Calculated properties

[PBEsol + dilute-defect thermodynamics] TiSi2 (titanium disilicide) (Cmcm), 0.2 at.% excess Ti (remark: the same calculation in r2SCAN missed its lab check on diffusion in compounds): effective activation energy at 300 °C of diffusion by the Si vacancy, formation plus migration (along b) = 1.99 eV, effective activation energy at 300 °C of diffusion by the Si interstitial, formation plus migration (along b) = 6.55 eV
[RPBE + dilute-defect thermodynamics] TiSi (titanium monosilicide) (Pnma), 0.2 at.% excess Si (remark: the same calculation in r2SCAN missed its lab check on diffusion in compounds): effective activation energy at 300 °C of diffusion by the Si vacancy, formation plus migration (along b) = 4.39 eV, effective activation energy at 300 °C of diffusion by the Ti vacancy, formation plus migration (along b) = 3.31 eV, effective activation energy at 300 °C of diffusion by the Ti antisite-vacancy pair, formation plus migration (along b) = 10.68 eV, effective activation energy at 300 °C of diffusion by the divacancy, formation plus migration (along b) = 4.69 eV, effective activation energy at 300 °C of diffusion by the Si interstitial, formation plus migration (along b) = 3.87 eV
[PBEsol + dilute-defect thermodynamics] TaSi2 (tantalum disilicide) (P6222), 0.2 at.% excess Ta (remark: the same calculation in r2SCAN missed its lab check on diffusion in compounds): effective activation energy at 300 °C of diffusion by the Si vacancy, formation plus migration (in the basal plane) = 1.63 eV, effective activation energy at 300 °C of diffusion by the Ta antisite-vacancy pair, formation plus migration (in the basal plane) = 2.29 eV, effective activation energy at 300 °C of diffusion by the Si interstitial, formation plus migration (in the basal plane) = 5.67 eV
[RPBE + dilute-defect thermodynamics] LaSi2 (lanthanum disilicide) (I41/amd), 0.2 at.% excess Si (remark: the same calculation in r2SCAN missed its lab check on diffusion in compounds): effective activation energy at 300 °C of diffusion by the Si vacancy, formation plus migration (along c) = 1.58 eV, effective activation energy at 300 °C of diffusion by the La antisite-vacancy pair, formation plus migration (along c) = 8.19 eV
[RPBE + dilute-defect thermodynamics] ZrSi2 (zirconium disilicide) (Cmcm), 0.2 at.% excess Si (remark: the same calculation in r2SCAN missed its lab check on diffusion in compounds): effective activation energy at 300 °C of diffusion by the Si vacancy, formation plus migration (along b) = 3.03 eV, effective activation energy at 300 °C of diffusion by the Si interstitial, formation plus migration (along b) = 3.49 eV
[PBEsol + dilute-defect thermodynamics] RhSi (rhodium monosilicide) (Pnma), 0.2 at.% excess Si (remark: the same calculation in r2SCAN missed its lab check on diffusion in compounds): effective activation energy at 300 °C of diffusion by the Si vacancy, formation plus migration (along c) = 5.47 eV, effective activation energy at 300 °C of diffusion by the Si interstitial, formation plus migration (along c) = 1.96 eV
[RPBE + dilute-defect thermodynamics] Rh2Si (Pnma), 0.2 at.% excess Rh (remark: the same calculation in r2SCAN missed its lab check on diffusion in compounds; a lower path may exist): effective activation energy at 300 °C of diffusion by the Si vacancy, formation plus migration (along b) = 3.17 eV, effective activation energy at 300 °C of diffusion by the Rh antisite-vacancy pair, formation plus migration (along b) = 2.66 eV, effective activation energy at 300 °C of diffusion by the divacancy, formation plus migration (along b) = 3.11 eV